DFT results

## (0001)-oriented SiC (4H polytype) with one OH bonded to each uppermost silicon atom, gain peak (mostly the antisymmetric deformation of CH3 bonded to Si; the higher in wavenumber of 2 such) in the infrared difference spectrum (after less before, reacting groups only, field normal to the surface, 20 cm-1 line width) of the step O-H* + SiMe3(NMe2) → O-SiMe3* + HNMe2, 1.0 nm² cell
r2SCAN+rVV10 results
remark: not checked against measurements; an idealized termination; the product may have lower forms
increase in infrared intensity per cell (equivalent single line of the same height): 4.1 km/mol

## adsorbate-free Si(001)-(2x1), gain peak (mostly the Si-H stretch of SiH bonded to three Si) in the infrared difference spectrum (after less before, reacting groups only, field normal to the surface, 20 cm-1 line width) of the step NH3(g) → NH2* + H* (at the two atoms of one dimer (bare Si and bare Si)), 2.4 nm² cell
r2SCAN+rVV10 results
remark: not checked against measurements; this method's intensities are noisy on Si and Ge, and weak ones by twofold or more; the product may have lower forms
increase in infrared intensity per cell (equivalent single line of the same height): 14 km/mol

## hydroxylated monoclinic HfO₂(1̄11) with terminal and bridging OH densities of 2.3 and 2.3 nm⁻² respectively, gain peak (mostly the O-H stretch of OH bonded to Hf and Zn) in the infrared difference spectrum (after less before, reacting groups only, field normal to the surface, 20 cm-1 line width) of the step O-H* + ZnEt2 → O-ZnEt* + C2H6, 1.3 nm² cell
r2SCAN+rVV10 results
remark: not checked against measurements; the product may have lower forms
increase in infrared intensity per cell (equivalent single line of the same height): 6.0 km/mol

## clean Si0.25Ge0.75(001)-2×1, gain peak (mostly the symmetric Si-H stretch of SiH2 bonded to two Si) in the infrared difference spectrum (after less before, reacting groups only, field normal to the surface, 20 cm-1 line width) of the step Si2H6(g) → Si2H5* + H* (at the two atoms of one dimer (bare Si and bare Si)), 2.5 nm² cell
r2SCAN+rVV10 results
remark: not checked against measurements; this method's intensities are noisy on Si and Ge, and weak ones by twofold or more; the product may have lower forms
increase in infrared intensity per cell (equivalent single line of the same height): 23 km/mol

## (101) facet of SiO₂ (α-cristobalite) terminated by NH₂ at an areal density of 4.9 nm⁻², gain peak (mostly the antisymmetric N-H stretch of hydrogen-bonded NH2 bonded to Si) in the infrared difference spectrum (after less before, reacting groups only, field normal to the surface, 20 cm-1 line width) of the step N-H* + Hf(NEtMe)4 → N-Hf(NEtMe)3* + HNEtMe, 1.6 nm² cell
r2SCAN+rVV10 results
remark: not checked against measurements; one of several forms of this termination; the product may have lower forms
increase in infrared intensity per cell (equivalent single line of the same height): 33 km/mol

## hydroxylated MgO(111), with 13.1 bridging OH per nm², gain peak (mostly the O-H stretch of weakly hydrogen-bonded OH bonded to three Mg) in the infrared difference spectrum (after less before, reacting groups only, field normal to the surface, 20 cm-1 line width) of the step O-H* + MoO2Cl2 → O-MoO2Cl* + HCl, 0.9 nm² cell
r2SCAN+rVV10 results
remark: not checked against measurements; the product may have lower forms
increase in infrared intensity per cell (equivalent single line of the same height): 73 km/mol

## germanium (100)-(2×1) surface with one OH group and one hydrogen atom per dimer and the groups lined up on one side of the row, gain peak (mostly the O-H stretch of weakly hydrogen-bonded OH bonded to Ge; the lower in wavenumber of 2 such) in the infrared difference spectrum (after less before, reacting groups only, field normal to the surface, 20 cm-1 line width) of the step O-H* + SiMe3(NMe2) → O-SiMe3* + HNMe2, 1.3 nm² cell
r2SCAN+rVV10 results
remark: not checked against measurements; this method's intensities are noisy on Si and Ge, and weak ones by twofold or more; the product may have lower forms
increase in infrared intensity per cell (equivalent single line of the same height): 7.8 km/mol

## (0001)-oriented β-Si₃N₄ with 6.0 NH₂ and 6.0 NH surface species per nm², gain peak (mostly the symmetric C-H stretch of CH3 bonded to O) in the infrared difference spectrum (after less before, reacting groups only, field normal to the surface, 20 cm-1 line width) of the step N-H* + Hf(OMe)4 → N-Hf(OMe)3* + MeOH, 1.5 nm² cell
r2SCAN+rVV10 results
remark: not checked against measurements; the product may have lower forms
increase in infrared intensity per cell (equivalent single line of the same height): 100 km/mol